First-principles data

| formula | symmetry | system | functional | result |
|---|---|---|---|---|
| Au₄CuBi₄ | I4̄2m | at 6 GPa | r2SCAN+D3(BJ)+SOC | density of states within about 0.2 eV of the Fermi level 0.410 states/eV per atom |
| Cu₅Cd₂Al | I4/mmm | - | vdW-DF3-opt2 | density of states within about 0.2 eV of the Fermi level 0.236 states/eV per atom |
| Hg₆TeS₃Se₂ | - | atomically thin sheet, +1.6% biaxial strain in its plane | r2SCAN meta-GGA | theoretical band gap 0.6 eV |
| PbPr₂Sc₂O₇ | I4/mmm | at 6 GPa | DFT (PBEsol) | volume 13 Å³/atom |
| LuF₃ | Pm3̄m | +1.2% uniaxial strain along [001] | WC | volume 20 Å³/atom |
| YbNi₂Ge₂ | I4/mmm | +1.5% uniaxial strain along [001] | r2SCAN meta-GGA | volume 16 Å³/atom |
| Ga₄TeSeS₂ | - | atomically thin sheet, +1.5% uniaxial strain along a shortest lattice vector, other dimensions held | DFT-LDA | theoretical smallest direct gap 1.552 eV |
| Ge₈S₃Se₄Te | P4/mmm | - | DFT (PBEsol) | volume 21 Å³/atom |